First-principles data

Rb₂TiTeS₂(201) surface (Cmcm) | r2SCAN+rVV10 | surface formation energy: 0.3 J/m2
CuAl₂AsSe₂ (I4̄m2) | DFT (r2SCAN) | κ_L along the highest-κ direction at room temperature (r2SCAN, BTE): 9.98 W/m-K
FeAlTiO₅ (Cmc2₁) | r2SCAN+U with the gap of HSE06, with independent particles | k_film(248 nm): 0.67 | n_film(248 nm): 2.71
Hf₂MnAl₃ (R3̄m) | DFT (r2SCAN) | rigidity modulus: 99 GPa | Young modulus: 233 GPa
K₂Mg₃SiP₄ (C222) | strained cells' stresses (r2SCAN) | longitudinal modulus used as AMSET input: 48 GPa
Sr3Cr2O7 (I4/mmm) | r2SCAN+U | maximum local magnetic moment: 1.64 μB | μ_0M_s: 0.00 T | min(E_non-FM) − E_FM: -45 meV per magnetic atom
scheelite-type ZrGeO₄, temperature: 600 | hybrid DFT (HSE06) | lattice thermal conductivity along the c axis at 600 K (BTE, HSE06): 4.92 W/m-K
D024 TiPd₃ (P6₃/mmc) | DFT (r2SCAN) | avg. imaginary dielectric constant from band-to-band transitions (800–2500 nm): 29.9 | average 700–1350 nm optical absorption per particle volume for a small spherical nanoparticle in water: 1.8 μm² per μm³ | average 400–700 nm optical absorption per particle volume for a small spherical nanoparticle in water: 7.7 μm² per μm³